r2SCAN run on ferroelectric sodium nitrite, neutral V_N, periodic cell with 32 atoms finished: average nearest-neighbor outward relaxation at the defect site = -0.556 Å, largest atomic shift in the host crystal = 0.917 Å
PBEsol run on delafossite AuAlO2 in R-3m, rhombohedral, neutral V_Au, periodic cell with 28 atoms finished: average nearest-neighbor outward relaxation at the defect site = 0.074 Å, largest atomic shift in the host crystal = 0.074 Å
PBE run on IrPt2PdSi4 in Pm, neutral Ir-on-Pt antisite (next to 2 Pd, 2 Pt and 6 Si), 32-atom cell finished: average nearest-neighbor outward relaxation at the defect site = -0.021 Å, largest atomic shift in the host crystal = 0.061 Å
PBE+D3(BJ) run on trigonal Hf3TaSe7Te in P3m1, trigonal, neutral V_Se (site 1 of 7), periodic cell with 36 atoms finished: average nearest-neighbor outward relaxation at the defect site = 0.274 Å, largest atomic shift in the host crystal = 0.294 Å
PBEsol run on tetragonal ScY2AlN4 in P-42m, tetragonal, neutral V_Y, periodic cell with 32 atoms finished: average nearest-neighbor outward relaxation at the defect site = 0.228 Å, largest atomic shift in the host crystal = 0.317 Å
PBE run on rhombohedral Sc3Al2N5 in R-3m, rhombohedral, neutral V_Al, periodic cell with 40 atoms finished: average nearest-neighbor outward relaxation at the defect site = 0.116 Å, largest atomic shift in the host crystal = 0.120 Å
PBE run on rhombohedral Mn4SSe7 in R3, rhombohedral, neutral V_Mn (next to 6 Se), periodic cell with 24 atoms finished: average nearest-neighbor outward relaxation at the defect site = 0.057 Å, largest atomic shift in the host crystal = 0.063 Å
PBE run on TaRuN in P4/nmm, neutral N vacancy, 24-atom cell finished: average nearest-neighbor outward relaxation at the defect site = -0.060 Å, largest atomic shift in the host crystal = 0.198 Å
PBE run on Zr2OsCu in P4/mmm, neutral Zr-on-Cu antisite, 32-atom cell finished: average nearest-neighbor outward relaxation at the defect site = 0.054 Å, largest atomic shift in the host crystal = 0.054 Å
PBE run on Sc2InN3 in P-3m1, neutral Sc-on-In antisite, 36-atom cell finished: average nearest-neighbor outward relaxation at the defect site = -0.044 Å, largest atomic shift in the host crystal = 0.069 Å
PBEsol run on tetragonal Ta2VC3 in I4/mmm, tetragonal, neutral v_C (next to 5 Ta and 1 V), periodic cell with 30 atoms finished: average nearest-neighbor outward relaxation at the defect site = 0.074 Å, largest atomic shift in the host crystal = 0.138 Å
r2SCAN run on tetragonal tin tungstate (SnWO4) in I4_1md, tetragonal, neutral V_W, periodic cell with 24 atoms finished: average nearest-neighbor outward relaxation at the defect site = 0.256 Å, largest atomic shift in the host crystal = 0.453 Å
PBE run on monoclinic NiCu2Al3 in P2/m, monoclinic, neutral V_Al (site 4 of 4), periodic cell with 24 atoms finished: average nearest-neighbor outward relaxation at the defect site = -0.044 Å, largest atomic shift in the host crystal = 0.166 Å
PBEsol run on MoNiSi in F-43m, neutral Ni vacancy, 24-atom cell finished: average nearest-neighbor outward relaxation at the defect site = -0.237 Å, largest atomic shift in the host crystal = 0.799 Å
PBEsol run on trigonal PbSiGe2 in P3m1, trigonal, neutral Si_Ge (next to 3 Ge and 1 Pb), periodic cell with 32 atoms finished: average nearest-neighbor outward relaxation at the defect site = -0.039 Å, largest atomic shift in the host crystal = 0.051 Å
PBE run on rhombohedral Ga2NP in R3m, rhombohedral, neutral Ga_P, periodic cell with 28 atoms finished: average nearest-neighbor outward relaxation at the defect site = 0.054 Å, largest atomic shift in the host crystal = 0.152 Å
PBE run on triclinic SiGe in P1, triclinic, neutral V_Ge (site 2 of 4), periodic cell with 32 atoms finished: average nearest-neighbor outward relaxation at the defect site = -0.284 Å, largest atomic shift in the host crystal = 0.550 Å
PBEsol run on trigonal In3AlSb4 in P3m1, trigonal, neutral Sb_In (site 3 of 3), periodic cell with 32 atoms finished: average nearest-neighbor outward relaxation at the defect site = 0.126 Å, largest atomic shift in the host crystal = 0.142 Å
PBEsol run on trigonal Al2BAs3 in P3m1, trigonal, neutral As_Al (site 1 of 2), periodic cell with 24 atoms finished: average nearest-neighbor outward relaxation at the defect site = 0.143 Å, largest atomic shift in the host crystal = 0.303 Å
PBE+D3(BJ) run on trigonal bismuth monotelluride (BiTe) in P-3m1, trigonal, neutral V_Te (site 2 of 3), periodic cell with 36 atoms finished: average nearest-neighbor outward relaxation at the defect site = -0.263 Å, largest atomic shift in the host crystal = 0.270 Å
PBEsol run on WZ aluminum arsenide, neutral V_Al, periodic cell with 72 atoms finished: average nearest-neighbor outward relaxation at the defect site = -0.218 Å, largest atomic shift in the host crystal = 0.318 Å
PBEsol run on monoclinic In3Al2GaN6 in Cm, monoclinic, neutral V_Al, periodic cell with 36 atoms finished: average nearest-neighbor outward relaxation at the defect site = 0.361 Å, largest atomic shift in the host crystal = 0.406 Å
r2SCAN run on monoclinic InAl5N6 in Cm, monoclinic, neutral V_Al (site 4 of 5), periodic cell with 36 atoms finished: average nearest-neighbor outward relaxation at the defect site = 0.224 Å, largest atomic shift in the host crystal = 0.323 Å
PBEsol run on triclinic Al5PSbAs3 in P1, triclinic, neutral V_Al (next to 2 As and 2 Sb), periodic cell with 30 atoms finished: average nearest-neighbor outward relaxation at the defect site = -0.320 Å, largest atomic shift in the host crystal = 0.542 Å
PBE run on anti-NiAs-type niobium nitride, neutral V_N, periodic cell with 36 atoms finished: average nearest-neighbor outward relaxation at the defect site = 0.004 Å, largest atomic shift in the host crystal = 0.032 Å
PBEsol run on FeSi-type RuSi in P213, neutral Si vacancy, 32-atom cell finished: average nearest-neighbor outward relaxation at the defect site = -0.041 Å, largest atomic shift in the host crystal = 0.101 Å
PBEsol run on LiGdSe2 in R-3m, neutral Li vacancy, 28-atom cell finished: average nearest-neighbor outward relaxation at the defect site = 0.056 Å, largest atomic shift in the host crystal = 0.062 Å
PBE run on triclinic silica (SiO2) in P1, triclinic, neutral V_O (site 8 of 8), periodic cell with 24 atoms finished: average nearest-neighbor outward relaxation at the defect site = -0.153 Å, largest atomic shift in the host crystal = 0.270 Å
PBE+D3(BJ) run on NbSSe in P3m1, neutral S vacancy (site 2 of 4), 36-atom cell finished: average nearest-neighbor outward relaxation at the defect site = 0.221 Å, largest atomic shift in the host crystal = 0.449 Å
PBEsol run on cubic Ru2CoSn in Fm-3m, cubic, neutral Ru_Sn, periodic cell with 32 atoms finished: average nearest-neighbor outward relaxation at the defect site = -0.094 Å, largest atomic shift in the host crystal = 0.341 Å
PBEsol run on triclinic In2Al2P3As in P1, triclinic, neutral P_Al (next to 2 As and 2 P), +0.5% biaxial strain in the (001) plane of the ordered structure, 32-atom supercell finished: average nearest-neighbor outward relaxation at the defect site = 0.032 Å, largest atomic shift in the host crystal = 0.099 Å
r2SCAN run on AlB2-type ThAl2, neutral V_Al, periodic cell with 36 atoms finished: average nearest-neighbor outward relaxation at the defect site = -0.150 Å, largest atomic shift in the host crystal = 0.150 Å